Simulation summary

Within r2SCAN meta-GGA, Ca<sub>3</sub>Au (Cmcm) is found to have a 5d orbital population per Au atom (occupied states) of 9.9 and an E<sub>F</sub>-referenced center of mass of the occupied Au 5d partial DOS of -4.86 eV.

Within r2SCAN meta-GGA, MgCu<sub>5</sub>Ge<sub>2</sub> (P4/mmm) is found to have a bare plasma frequency ω<sub>pl</sub> of 5.85 eV, a root-mean-square Fermi velocity of 9.36 ×10⁵ m/s, a ρλ of 14.1 ×10⁻¹⁶ Ω m², a minimum plasma energy ħω_p of 5.72 eV, a largest principal plasma frequency of 6.10 eV and a resistivity × MFP along the best axis of 13.0 ×10⁻¹⁶ Ω m².

Within r2SCAN meta-GGA, V<sub>4</sub>CAs<sub>2</sub>N (P-3m1) is found to have an atomic volume of 11.8 Å³/atom.

La<sub>2</sub>ScIr<sub>4</sub>Ge<sub>3</sub> (P-4m2) was studied in r2SCAN meta-GGA, where its colour parameter L* equals 72, its CIELAB red-green coordinate a* equals -2, its b* equals -3 and its metric chroma C*<sub>ab</sub> equals 3.